First-principles data

Formula & Symmetry & Case & Method & Calculated band gap [eV] \\
\hline
CoCuPd8 & Cmmm, No. 65 & - & DFT (PBEsol) & 0.0 \\
Cs4Br3I & Cmmm, No. 65 & - & WC & 4.0 \\
ZrNiCuIn & F-43m, No. 216 & - & DFT (LDA) & 0.0 \\
Cu2CdO4 & I41/amd, No. 141 & - & B3LYP+SOC & 2.7 \\
Pt2CuLi & Pmmm, No. 47 & lattice fixed to that of Pt2CuZn & HISS+SOC & 0.0 \\
MgCd2Be2Te5 & I-4m2, No. 119 & [001], [110] shear strain component = +2.25% & DFT (LDA) & 1.4 \\
NiSiO3 & R-3, No. 148 & - & HSEsol & 4.9 \\
Ta2MoSi & P42/mmc & - & hybrid DFT (HSE06) & 0.0 \\